Calculated properties

| crystal | space group | system | theory | remark | result |
|---|---|---|---|---|---|
| orthorhombic Fe2 Li3 Nb3 Os1 Sn3 | Imm2, orthorhombic | - | HSE06 | - | formation energy -0.08 eV per atom |
| FrOsF6 | R-3m | -1% biaxial strain in the (10-10) plane | r2SCAN | - | largest spin moment on one atom 1.674 μB; energy relative to the unstrained cell 0.388 meV/atom; mean in-plane stress, positive in tension -0.295 GPa |
| monoclinic Cu1 Ir2 Zn1 | C2/m, monoclinic | - | PET-OMat-S (machine-learned potential) | - | lowest optical phonon at the zone centre (negative if imaginary) 85.68 cm⁻¹ |
| tetragonal Cu2 Ta3 | I4/mmm, tetragonal | - | HSE06 | - | density of states within about 0.2 eV of the Fermi level 0.435 states/eV per atom; shear modulus (Hill average) 74.95 GPa; Young's modulus (Hill average) 198.5 GPa; elastic constant C11 254.2 GPa; elastic constant C12 172.1 GPa; elastic constant C13 137.4 GPa |
| CaAuAs | P63mc | - | SevenNet-l3i5 (machine-learned potential) | - | lowest optical phonon at the zone centre (negative if imaginary) 38.90 cm⁻¹ |
| tetragonal Ag1 As1 Li2 S4 | I-42m, tetragonal | - | r2SCAN | - | calculated band gap 1.75 eV |
| Sn2Si2CGe3 | Amm2 | -4.5% uniaxial strain along [001] | PBEsol | - | calculated band gap 0.00 eV |
| CsLiHgSe2 | I-4m2 | - | r2SCAN | - | mean electron effective mass 0.19 electron masses |
| triclinic Cs3 Cu1 F6 | P-1, triclinic | at 6 GPa | HSE06 | - | volume 18.3 Å³ per atom |
| monoclinic Ge1 Li2 Se1 Te1 | P2_1/m, monoclinic | - | r2SCAN | doubtful: two programs disagree under PBEsol | lattice constant c 10.01 Å |
| rhombohedral Cr1 Ta4 | R-3m, rhombohedral | on the lattice of V4Cr | HSE06 | - | density of states within about 0.2 eV of the Fermi level 0.578 states/eV per atom |
| clinocervantite (antimony tetroxide) | - | - | r2SCAN | - | mean distance from the Sb site to its first shell of neighbours 2.040 Å |